{"formula": "orthorhombic Mn2Al", "sg": "#63", "xc": "DFT (r2SCAN)", "d ln M/d ln V": 1.04, "B [GPa]": 73.1}